First-principles data

a bilayer of WSiGeN4 (N-Si-N-W-N-Ge-N from the bottom) on MoSi2N4 with its upper layer shifted 5/12 of the cell's long diagonal from AbBcBbA AcCbCcA stacking, sites lettered from the bottom, anions in capitals, strained to a common lattice, AbBcBbA BaAcAaB is at 1/3
functional: r2SCAN+rVV10
remark: not checked against measurements
energy relative to AbBcBbA BaAcAaB stacking: 15.59 meV per unit cell
vertical separation between the closest atomic planes of neighboring layers: 2.964 Å
electrostatic potential difference (vacuum above minus vacuum below): -556.1 mV

NH-terminated TiN(111) (1 ML of NH on the sites of the next N layer), surface Ti atom (bonded to 3 N, and to O and C of the adsorbate; 0.8 Å above the adsorbate-free surface's top heavy atom) beside intact adsorbed hexafluoroacetylacetone (enol), adsorption density 1.08 nm⁻²
functional: r2SCAN on r2SCAN+rVV10 geometries
remark: an idealized termination; a bond of the surface opens
ground-state Bader charge of Ti: 2.01 e
Bader atomic charge q(Ti) in the core-hole final state, hole charge counted: 1.69 e

reaction Co(tmeda)(C2H4)* → Co(tmeda)* + C2H4* on Co(0001), tmeda: tetramethylethylenediamine
functional: RPBE//rev-vdW-DF2
activation barrier relative to the adsorbed reactant: 0.05 eV

(0001) LaF3 surface, ligand transfer F* + BBr3 → Br* + BFBr2, which hands Br to a top La atom (originally bonded to 9 F), periodic surface cell, 1.33 nm² in area
functional: r2SCAN+rVV10
Bader charge on the reacting F atom in the transition state: -0.88 e
Bader charge on the reacting B atom in the transition state: 1.89 e
Bader charge on the reacting Br atom in the transition state: -0.61 e

gas-phase oxidative addition Cu(hfac) + SiH2Cl2 → Cu(SiH2Cl)(hfac)Cl, hfac: hexafluoroacetylacetonate
functional: ωB97M-V//ωB97X-D3(BJ)
Eckart tunnelling correction κ (triplet path, highest transition state, 100 °C): 1
Eckart tunnelling correction κ (triplet path, highest transition state, 200 °C): 1
Eckart tunnelling correction κ (triplet path, highest transition state, 300 °C): 1
Eckart tunnelling correction κ (triplet path, highest transition state, 400 °C): 1

non-crystalline Ga-Zn oxide of metal composition Ga:Zn = 1:5, Ga atom (bonded to 4 O at 1.81 to 1.91 Å), non-defective cell, melt-quench realization 3
functional: HSE06 on r2SCAN geometries
remark: such values missed their lab check; a learned potential made the glass
⁷¹Ga QCC (C_Q): 23.1 MHz

bare Ir(111) surface, ordered monolayer of the sulfonic acid C4H10O3S (R-SO3H → RSO3* + ½ H2, R = butyl), coverage 4.49 molecules nm⁻², 2 per surface cell
functional: rev-vdW-DF2
remark: this kind of calculation missed its lab check
ML thickness (top atom of uncoated substrate to top atom of film, leaving out H): 7.3 Å

wurtzite aluminum nitride (space group P6_3mc), Au_i center, charge state +1, free-carrier scattering neglected, defect concentration 1 × 10²⁰ cm⁻³
functional: PBEsol (partly with r2SCAN force constants) + T-matrix and Boltzmann transport
remark: the same calculation in r2SCAN missed its lab check on dopants that give free carriers; the defect's scattering is probably a little low; rough, as an atom is too loosely held to be harmonic
avg. phonon-defect scattering rate (ΔIFC only, f = 2 THz): 1.3 ns⁻¹
avg. phonon-defect scattering rate (ΔIFC only, f = 3 THz): 12 ns⁻¹
avg. phonon-defect scattering rate (ΔIFC only, f = 4 THz): 110 ns⁻¹
avg. phonon-defect scattering rate (ΔIFC only, f = 6 THz): 150 ns⁻¹
avg. phonon-defect scattering rate (ΔIFC only, f = 8 THz): 170 ns⁻¹
avg. phonon-defect scattering rate (ΔIFC only, f = 12 THz): 210 ns⁻¹